Computed values

| formula | symmetry | method | calculated band gap [eV] | observed |
|---|---|---|---|---|
| AgMnO4 | P21/c | HSE | 1.44 | - |
| CuPt2Se4 | P2/m | r2SCAN+rVV10 | 0.00 | - |
| triclinic K3Ge(OH)S3·H2O | P-1, triclinic | HSE | 4.39 | band gap 3.7 eV (triclinic) |
| tetragonal Ag2BeGeS4 | I-42m, tetragonal | HSE | 1.85 | - |
| rhombohedral Bi2Sn3Te6 | R-3m, rhombohedral | HSE | 0.61 | - |
| rhombohedral ordered CdSe0.2S0.8 | R3m, rhombohedral | HSE06+D3 | 1.77 | - |
| tetragonal ordered Mg0.6Hg0.4Se | I-4m2, tetragonal | r2SCAN+rVV10 | 0.96 | - |
| triclinic Ba16Co15SbO48 | P-1, triclinic | r2SCAN+U | 0.50 | - |
| orthorhombic CuCrVS4 | Imma, orthorhombic | r²SCAN | 0.00 | - |
| monoclinic Bi2GaO5 | Cc, monoclinic | HSE | 2.50 | - |
| triclinic In18TiMo2O36 | P1, triclinic | HSE | 2.18 | - |
| monoclinic NiGeP | P2_1/c, monoclinic | r²SCAN | 0.00 | - |